r²SCAN predicts that near-interface O interstitial in the m-HfO2(001)/a-SiO2 stack (5.1 Å into the monoclinic HfO2 from interface 2, bonded to 3 Hf + 1 O at charge +2, bonded to 3 Hf at charge -2) (remark: one site in one model; a metastable level in HSE06; the defect moves or rebonds away from this site; the same calculation in HSE06 missed its lab check) has a defect level (+1/0) measured from the valence band edge of monoclinic HfO2 of 0.19 eV, a defect level (0/-1) measured from the valence band edge of monoclinic HfO2 of 1.13 eV and a defect level (-1/-2) measured from the valence band edge of monoclinic HfO2 of 0.91 eV.